Computed values

r2SCAN predicts that a Zn atom (bonded to 4 O; 2.78 Å from the defect) at an O vacancy holding two H (charge 0; as two H on metals; the missing O was bonded to 2 Ga and 1 Zn; nearest metals Zn at 1.8 Å, Ga at 2.0 Å, Ga at 2.2 Å, In at 3.6 Å and Zn at 3.7 Å) in amorphous InGaZnO4 quenched at 270 K/ps (remark: such values missed their lab check; a learned potential made the glass; includes a lasting rearrangement of the glass) has a nuclear quadrupole coupling constant C_Q of ⁶⁷Zn of -24.2 MHz and an asymmetry parameter of the nuclear quadrupole interaction of 0.84.